According to HSE06, a pair made of a boron-on-magnesium substitution and a sodium-on-magnesium substitution in cubic MgO [Fm3̄m] (charge +1, spin 1/2, about C1 symmetry, nucleus: Na with 6 O at 2.20 to 2.28 Å, part of the defect, 2.27 Å from the atom with the most spin) (remark: the isotropic part lacks core polarization) has an isotropic ²³Na HFCC of -2.37 MHz and a b(²³Na) [A∥ = a + 2b] of 2.47 MHz.

According to DD-PBE0 on HSE06 geometries, a pair made of a nitrogen-on-oxygen substitution and interstitial sodium in alpha-quartz SiO₂ (charge -1, spin 1/2, about C1 symmetry, nucleus: Na with 3 O at 2.25 to 2.27 Å and 1 N at 2.28 Å, part of the defect, 2.8 Å from the atom with the most spin) (remark: this charge is never the stable one; the isotropic part lacks core polarization) has an isotropic ²³Na HFCC of 99.8 MHz and a b(²³Na) [A∥ = a + 2b] of 8.32 MHz.